Simulation summary

DFT-PBEsol gives Zn$_2$Sr(10$\bar{1}$0) (P6$_3$/mmc) (slab thickness = 5.0 Å) a mean distance to the nearest neighbour of 2.771 Å, a distance between the film's outermost nuclei of 3.779 Å and a shortest distance between two atoms of 2.502 Å.

DFT-PBEsol gives a N$_{i}^{0}$ center in AuPt$_9$Rh$_2$ (P4/mmm) (periodic cell with 24 atoms) a density of states within about 0.4 eV of the Fermi level of 1.279 states/eV per atom.